We ran LAK on r²SCAN geometries on an In atom (neighbours O at 2.07, 2.15, 2.18, 2.19, 2.22 and 2.24 Å; nearest metal Zn at 3.02 Å; 3.31 Å from the defect) at an O vacancy with one H 4.1 Å away (charge 0; as H on metal; the missing O was bonded to 1 In, 1 Ga and 1 Zn; the metals nearest to the vacant site are In at 2.2 Å, Zn at 2.3 Å, In at 2.5 Å, Zn at 2.5 Å and Zn at 3.2 Å) in amorphous InGaZnO4 (cooled at 3 K/ps) (remark: a learned potential made the glass; the structure isn't a minimum in HSE06; it may ionize in a larger cell; this form is never the stable one in HSE06) and found that its s-like net spin within the atom's PAW radius is 0.005 electrons, its p-orbital spin population in the atom's PAW sphere is 0.002 electrons and its on-site d spin population (PAW sphere) is 0.000 electrons.
When an In atom (neighbours O at 2.07, 2.15, 2.18, 2.20, 2.27 and 2.28 Å; nearest metal Ga at 3.20 Å; 6.24 Å from the defect) at an O vacancy holding one H (charge 0; as H on metal; the missing O was bonded to 3 In and 1 Ga; nearest metals Ga at 2.1 Å, In at 2.5 Å, In at 2.7 Å, In at 3.2 Å and In at 3.2 Å) in a-In-Ga-O (cation ratio In:Ga = 1:1) is calculated with HSE06 on r²SCAN geometries (remark: a learned potential made the glass; this form is never the stable one in HSE06), the s-like net spin within the atom's PAW radius is 0.003 electrons, the p-orbital spin population in the atom's PAW sphere is 0.001 electrons and the on-site d spin population (PAW sphere) is 0.000 electrons.
We ran r2SCAN meta-GGA on an H atom (neighbours Ga at 1.62 Å (which has 3 O), Zn at 1.97 Å (3 O); nearest O at 2.76 and 2.85 Å) at an O vacancy holding one H (charge 0; as H on metal; the missing O was bonded to 1 Ga and 3 Zn; nearest metals Ga at 2.0 Å, Zn at 2.0 Å, Zn at 2.3 Å, Zn at 2.4 Å and Ga at 3.6 Å) in amorphous Ga-Zn oxide (Ga:Zn = 1:2) (remark: a learned potential made the glass; this form is never the stable one in HSE06) and found that its s-like net spin within the atom's PAW radius is 0.010 electrons.
We ran r2SCAN meta-GGA on an In atom (neighbours O at 2.08, 2.14, 2.16, 2.21, 2.41 and 2.43 Å; nearest metal Ga at 3.08 Å; 5.07 Å from the defect) at an O vacancy with one H 3.4 Å away (charge 0; as H on metal; the missing O was bonded to 2 In and 2 Ga; the metals nearest to the vacant site are In at 2.2 Å, In at 2.3 Å, Zn at 2.4 Å, In at 2.7 Å and Ga at 3.2 Å) in a-InGaZnO (In:Ga:Zn = 2:3:1) (remark: a learned potential made the glass; this form is never the stable one in HSE06) and found that its s-like net spin within the atom's PAW radius is 0.003 electrons, its p-orbital spin population in the atom's PAW sphere is 0.001 electrons and its on-site d spin population (PAW sphere) is 0.000 electrons.